First-principles data

According to DFT-PBEsol, SSeSn₂ (space group #123) (on the lattice of Cd2SSe) has a bulk modulus of 113 GPa.
According to MACE-MPA-0 (machine-learned potential), AlAu₂BiO₄ (space group #164) has a lowest optical phonon at the zone centre (negative if imaginary) of 35.15 cm⁻¹.
At the DFT-HSE06 level, Ga₂STe (space group #69) shows a calculated band gap of 0.31 eV.
At the DFT-PBE level, BrClCs₂ (space group #123) shows a bulk modulus of 13 GPa.